Computed values

| formula | space group | case | method | remark | result |
|---|---|---|---|---|---|
| cubic Laves phase ZrW2 | - | (110) facet, outermost layer ZrW, subsurface W | r²SCAN | - | work function 4.0 eV |
| zinc-blende BN | F-43m, #216 | Ti_i diffusion, q = +2 | r²SCAN | - | migration barrier (in all three dimensions) 1.13 eV |
| Ba6SrZr(BO3)6 | R-3, #148 | substitutional F impurity at the O site, site 18f at 0.04 0.87 0.16, in the growth that favours it most | r²SCAN with HSE06 band edges | further charges may be stable | formation energy with Fermi level at valence band top (charge +1) -2.44 eV |
| BaSr3Ti4O12 | P4/mmm, #123 | neutral Sr vacancy, site 2g at 0 0 0.25, Sr-rich | r²SCAN | - | unrelaxed formation energy 10.52 eV |
| NaPbB5O9 | P21/c | Fe on Na's site | HSE | - | transition level above valence band (+2/+1) 0.99 eV; transition level below conduction band (+2/+1) 4.95 eV; transition level above valence band (+1/0) 4.23 eV; transition level below conduction band (+1/0) 1.71 eV; transition level above valence band (0/-2) 5.26 eV; transition level below conduction band (0/-2) 0.69 eV |
| Cd2SnGeP4 | I-4, #82 | excess electron self-trapped as a small polaron | r²SCAN | no self-trapped carrier was found | trapping energy 0.00 eV |
| beta-Ge3N4 | P6_3/m, #176 | substitutional O impurity at the N site, site 2c at 1/3 2/3 0.25 | HSE | - | transition level above valence band (+1/-1) 3.05 eV; transition level below conduction band (+1/-1) 0.65 eV |
| BaSrAu | C2/m | - | r²SCAN+rVV10 | - | volume 38 Å³ per atom |
| Nb2Pd3Se8 | Pbam, #55 | excess electron self-trapped as a small polaron | r²SCAN | no self-trapped carrier was found | trapping energy 0.00 eV |
| Cu4TiTe4 | I-42m | (101) surface, ending in half a plane of Cu over Te | r²SCAN | - | mean surface energy 0.45 J/m²; mean tensile surface stress averaged over directions -0.4 N/m |
| Ca6GaN5 | P6_3/mcm, #193 | (0001) facet, outermost layer a half-occupied layer of Ca, subsurface 2 N, from the bulk band edges | HSE | The ionisation energy lies outside the usual range, so it may be wrong | ionization energy 2.3 eV |
| monoclinic Gd2MoO6 | - | (110) facet, outermost layer O, subsurface O, O, Mo, 2 O, Gd and O, from the bulk band edges | r²SCAN | - | ionization energy 7.9 eV |
| AgCrF4 | P21/c | (10-1) surface, ending in F over F and AgCr, from the bulk band edges | HSE | - | ionization energy 7.5 eV |
| Ba4HfTi3O12 | I4mm | (110) surface, ending in half a plane of O over Ba2Ti2O2, from the bulk band edges | HSE | - | electron affinity 3.2 eV |
| Ba3Zn4Si2 | C2/m | (001) surface, ending in Zn over Ba | r²SCAN | - | tensile surface stress averaged over directions 0.3 N/m |
| ordered Sr0.5Ca0.5Se | R-3m, #166 | (10-17) facet, outermost layer a half-occupied layer of Ca, subsurface Se, from the bulk band edges | HSE | - | electron affinity 1.9 eV |
| ordered ZnSe0.875S0.125 | F-43m, #216 | Se self-interstitial | HSE | - | transition level above valence band (+2/+1) 0.26 eV; transition level below conduction band (+2/+1) 2.20 eV; transition level above valence band (+1/0) 0.36 eV; transition level below conduction band (+1/0) 2.10 eV |
| LaMg3Bi3 | R-3, #148 | substitutional Te impurity at the Bi site | r²SCAN+rVV10 with HSE06 band edges | further charges may be stable | unpaired electrons (charge +1) 0.00; unpaired electrons (charge 0) 1 |
| SrPd3O4 | Pm-3n, #223 | (100) facet, outermost layer a half-occupied layer of SrPd2, subsurface PdO4 | r²SCAN | - | surface energy 1.6 J/m² |
| ordered CdTe0.2Se0.8 | P3m1, #156 | (11-20) facet, outermost layer Cd5TeSe4, subsurface Cd5TeSe4 | r²SCAN+rVV10 | - | outer atoms move out from slab middle (Te) 0.60 Å; outer atoms move out from slab middle (Se) 0.08 Å |
| beta-Si3N4 | - | substitutional Mg impurity at the Si site adjacent to a N vacancy | PBE0 | - | transition level above valence band (+1/-1) 1.69 eV; transition level above valence band (-1/-2) 4.74 eV; transition level above valence band (-2/-3) 5.28 eV |
| ScTeSe4 | C2/m, #12 | - | r²SCAN+rVV10 | - | exfoliation energy 20.1 meV/Å²; exfoliation energy 86 meV/atom; layer states at Fermi level 0.60 per eV per atom; layer work function 6.15 eV; layer thickness between outermost nuclei 3.23 Å |
| InAs | - | substitutional Mg impurity at the In site | r²SCAN+rVV10 with HSE06 band edges | - | transition level above valence band (0/-1) 0.02 eV; transition level below conduction band (0/-1) 0.40 eV |
| CaFeO2 | P-42_1m, #113 | (001) facet, outermost layer Ca, subsurface 2 O | r²SCAN+U | - | surface energy 1.1 J/m² |
| Tb2Ni2In | Cmmm, #65 | (110) facet, outermost layer Tb, subsurface Ni | r²SCAN | - | outer atoms move out from slab middle (Tb) -0.12 Å |
| Rh3PdIn4 | R-3m, #166 | (11-20) facet, outermost layer Rh3PdIn4, subsurface Rh3PdIn4 | r²SCAN | - | tensile surface stress averaged over directions 3.9 N/m |
| BaSnSi3O9 | P-6c2 | Si and Sn on each other's sites, charge: 0 | r²SCAN | - | energy to exchange two nearby atoms 2.60 eV |
| CaNiIn2 | Cmcm, #63 | (001) facet, outermost layer In, subsurface CaNi | r²SCAN | - | tensile surface stress averaged over directions 0.8 N/m |
| PuIr2Si2 | P4/nmm, #129 | (100) facet, outermost layer PuIr2Si2, subsurface PuIr2Si2 | r²SCAN | - | surface energy 1.8 J/m² |
| Ti5CN4 | R-3m | (0001) surface, ending in half a plane of Ti over N, Ti, N and Ti | r²SCAN | - | work function 3.7 eV |
| MgBi2 | Cmcm, #63 | - | r²SCAN+rVV10 | - | volume 29 Å³ per atom |
| RbSb2Po4 | P-1, #2 | Po vacancy, site 2i at 0.38 0.62 0.1, in the growth that favours it most | r²SCAN+rVV10 with HSE06 band edges | further charges may be stable; From another starting structure this defect rearranged the whole cell, so a lower form exists, its energies are upper limits, and its levels may be wrong | formation energy with Fermi level at valence band top (charge 0) 0.68 eV; formation energy with Fermi level at valence band top (charge -2) 1.79 eV |